Ta2Si (I4/mcm), Pt substituting for Si, 1 in 8
functional: r2SCAN-L
remark: doubtful: it includes the strain energy of another functional's geometry
substitution energy: 0.44 eV

Cu$_2$CdSiSSe$_3$ (Cm), Te dopant on a S site (TeS), site fraction 1/4
functional: r2SCAN meta-GGA
substitution energy: 1.03 eV

ScCo$_2$ZnGe$_2$ (P$\bar{3}$m1), Mg dopant on a Zn site (MgZn), site fraction 1/6
functional: r2SCAN+rVV10
substitution energy: 0.02 eV

HfNb$_6$MoN$_8$ (Pmm2), vanadium dopant on a Nb site (site 3 of 6), site fraction 1/12
functional: HSE06 hybrid DFT
substitution energy: 0.44 eV

NaIBr$_2$ (P6$_3$/mmc), Se dopant on a Br site (SeBr), site fraction 1/16
functional: SevenNet-0 (machine-learned potential)
substitution energy: 0.78 eV

beta-KP$_2$SbSe$_6$ (P2$_1$), Ba dopant on a K site (BaK), site fraction 1/4
functional: DFT (PBEsol)
substitution energy: -1.35 eV

titanium disulfide (TiS$_2$) (I4$_1$/amd), Sn dopant on a Ti site (SnTi), site fraction 1/8
functional: DFT-LDA
remark: doubtful: it includes the strain energy of another functional's geometry
substitution energy: 3.52 eV

hexagonal zirconium monoxide, Mg dopant on a Zr site (MgZr) (6-fold site), site fraction 1/18
functional: r2SCAN+SOC
remark: doubtful: it includes the strain energy of another functional's geometry
substitution energy: 1.50 eV

Cu$_2$CdGeSe$_2$Te$_2$ (C2), Pb dopant on a Ge site (PbGe), site fraction 1/4
functional: DFT (PBEsol)
substitution energy: 0.37 eV

CsGaSe$_2$ (C2/c), Cl dopant on a Se site (ClSe), site fraction 1/16
functional: r2SCAN+rVV10
remark: doubtful: it includes the strain energy of another functional's geometry
substitution energy: 0.29 eV

Hg$_5$S$_2$Te$_3$ (F222), I dopant on a Te site (ITe) (site 1 of 2), site fraction 1/9
functional: DFT-LDA
substitution energy: -0.18 eV

AgCuInGaSe$_4$ (I$\bar{4}$), Zn dopant on an In site (ZnIn), site fraction 1/4
functional: r2SCAN-L
remark: doubtful: it includes the strain energy of another functional's geometry
substitution energy: 0.34 eV

Cd$_3$Ga$_2$HfO$_8$ (P1), Ag dopant on a Cd site (AgCd) (site 3 of 3), site fraction 1/6
functional: DFT (PBEsol)
remark: doubtful: it relaxed to a cell whose proportions differ from the given one's by over 8%
substitution energy: 2.63 eV

Cd$_8$SSe$_7$ (P3m1), In dopant on a Cd site (InCd) (site 7 of 8), site fraction 1/24
functional: DFT-LDA
remark: doubtful: it includes the strain energy of another functional's geometry
substitution energy: 0.61 eV

A15 Ta$_3$Sn, Zn dopant on a Ta site (ZnTa), site fraction 1/24
functional: optPBE-vdW
substitution energy: 0.51 eV

α-PbO2-type GeO2 (Pbcn), P substituting for O, 1 in 16
functional: optPBE-vdW
remark: doubtful: the cell isn't fully relaxed
substitution energy: 5.98 eV

Pt$_{12}$AuSb$_3$ (P4/mmm), Zn dopant on a Pt site (ZnPt) (site 1 of 5), site fraction 1/24
functional: r2SCAN+rVV10
remark: doubtful: it includes the strain energy of another functional's geometry
substitution energy: -1.00 eV

Rh$_5$InAl$_4$ (P4/mmm), Zn dopant on an Al site (ZnAl) (site 1 of 2), site fraction 1/16
functional: HSE06 hybrid DFT
substitution energy: 1.20 eV

Y4GeBiSe2 (P2/m), Sn substituting for Bi, 1 in 4
functional: DFT-LDA
remark: doubtful: it includes the strain energy of another functional's geometry
substitution energy: 0.52 eV

IrGe2 (Fm-3m), Ga substituting for Ge, 1 in 16
functional: GAM
substitution energy: -0.16 eV

D019 Fe$_3$Ga (P6$_3$/mmc), Mg dopant on a Fe site (MgFe), site fraction 1/18
functional: HSE06 hybrid DFT
remark: doubtful: it includes the strain energy of another functional's geometry
substitution energy: 0.42 eV

bridgmanite (magnesium metasilicate), H dopant on an O site (HO) (4-fold site), site fraction 1/24
functional: vdW-DF2
remark: doubtful: it includes the strain energy of another functional's geometry
substitution energy: 6.84 eV

coesite (silica), Bi dopant on a Si site (BiSi) (site 2 of 2), site fraction 1/8
functional: r2SCAN+rVV10
remark: doubtful: it includes the strain energy of another functional's geometry
substitution energy: 7.77 eV

AgCuAl6 (Fm-3m), Mn substituting for Cu, 1 in 4
functional: DFT-LDA
remark: doubtful: it includes the strain energy of another functional's geometry
substitution energy: 0.09 eV

ilmenite-type CuVO$_3$ (R$\bar{3}$), Zr dopant on a Cu site (Zr$_\text{Cu}$), site fraction 1/8
functional: DFT (PBEsol)
substitution energy: -5.35 eV

Ag$_2$GeS$_3$ (Cm), Mg dopant on an Ag site (MgAg), site fraction 1/12
functional: DFT (PBEsol)
remark: doubtful
substitution energy: -1.76 eV

Mg$_2$CuGa$_8$ (Cmmm), Sn dopant on a Ga site (SnGa) (site 2 of 3), site fraction 1/24
functional: DFT (PBEsol)
substitution energy: 0.19 eV

AuAg2In (P4/mmm), Pb substituting for In, 1 in 8
functional: PET-MAD-S 1.6 (machine-learned potential)
substitution energy: 0.61 eV

HfTi$_3$C$_2$N$_2$ (P4mm), Mn dopant on a Ti site (MnTi) (site 1 of 3), site fraction 1/12
functional: r2SCAN meta-GGA
substitution energy: 2.95 eV

PtPd$_2$Au (C2/m), Li dopant on an Au site (LiAu), site fraction 1/9
functional: MACE-MPA-0 (machine-learned potential)
substitution energy: -1.21 eV

kesterite Cu2ZnSnSe4 (I-4), Y substituting for Sn, 1 in 4
functional: r2SCAN+SOC
remark: doubtful: it includes the strain energy of another functional's geometry
substitution energy: -2.95 eV

Zr$_3$IrRhAuZn$_3$ (P3), Li dopant on a Zn site (LiZn), site fraction 1/9
functional: r2SCAN+SOC
remark: doubtful: it includes the strain energy of another functional's geometry
substitution energy: 0.50 eV